DFT results

At the r2SCAN+rVV10 level, ThNa2K2Se4 in C2/m, monoclinic shows a principal EFG component Vzz at the K site of 2.27 ×10²¹ V/m², an asymmetry parameter of the electric field gradient at K of 0.28, an abs(CQ) for K of 3.30 MHz, a highest pure quadrupole resonance frequency of potassium of 1.67 MHz, a principal EFG component Vzz at the Na site of -0.68 ×10²¹ V/m² and an asymmetry parameter of the electric field gradient at Na of 0.90. According to r2SCAN+U, Ca4FeAl5Si6O26H2 in Pm, monoclinic has a principal EFG component Vzz at the Fe site of -9.90 ×10²¹ V/m² and an asymmetry parameter of the electric field gradient at Fe of 0.36. According to r2SCAN+U, UPb2F8 in I4/mmm, tetragonal has a principal EFG component Vzz at the Pb site of 3.12 ×10²¹ V/m², an asymmetry parameter of the electric field gradient at Pb of 0.13, a principal EFG component Vzz at the F site of -3.48 ×10²¹ V/m² and an asymmetry parameter of the electric field gradient at F of 0.71. According to r²SCAN, Ta2TiB4 in Immm, orthorhombic has a principal EFG component Vzz at the Ti site of 1.81 ×10²¹ V/m², an asymmetry parameter of the electric field gradient at Ti of 0.81, an abs(CQ) for Ti of 10.8 MHz, a highest pure quadrupole resonance frequency of titanium of 2.16 MHz, a principal EFG component Vzz at the Ta site of -7.11 ×10²¹ V/m² and an asymmetry parameter of the electric field gradient at Ta of 0.79. At the r²SCAN level, Pd8V2Si in Immm, orthorhombic shows a principal EFG component Vzz at the V site of -1.85 ×10²¹ V/m², an asymmetry parameter of the electric field gradient at V of 0.46, an abs(CQ) for V of 2.33 MHz, a highest pure quadrupole resonance frequency of vanadium of 0.489 MHz, a principal EFG component Vzz at the Si site of 3.58 ×10²¹ V/m² and an asymmetry parameter of the electric field gradient at Si of 0.52. At the r²SCAN level, FeNi8Si2 in Immm shows a principal EFG component Vzz at the Fe site of -0.63 ×10²¹ V/m², an asymmetry parameter of the electric field gradient at Fe of 0.01, a principal EFG component Vzz at the Si site of -1.25 ×10²¹ V/m² and an asymmetry parameter of the electric field gradient at Si of 0.72. At the r²SCAN level, Fe9ZrY2 in R-3m, rhombohedral shows a principal EFG component Vzz at the Y site of -0.26 ×10²¹ V/m², an asymmetry parameter of the electric field gradient at Y of 0.00, a principal EFG component Vzz at the Zr site of 6.79 ×10²¹ V/m², an asymmetry parameter of the electric field gradient at Zr of 0.00, an abs(CQ) for Zr of 28.9 MHz and a highest pure quadrupole resonance frequency of zirconium of 8.67 MHz. At the r2SCAN+U level, PuNiRbBr6 in P-31c, trigonal shows a principal EFG component Vzz at the Rb site of -2.06 ×10²¹ V/m², an asymmetry parameter of the electric field gradient at Rb of 0.09, an abs(CQ) for Rb of 6.67 MHz, a highest pure quadrupole resonance frequency of rubidium of 3.34 MHz, a principal EFG component Vzz at the Ni site of -0.129 ×10²¹ V/m² and an asymmetry parameter of the electric field gradient at Ni of 0.35.